DFT results

compound	functional	remark	εs
amorphous Si42Ti25Al23B10 oxide	r2SCAN	a learned potential made the glass	6.55
glassy Hf₂₂.₅Al₇.₆Zr₄.₅O₆₅.₄	r2SCAN	a learned potential made the glass	16.3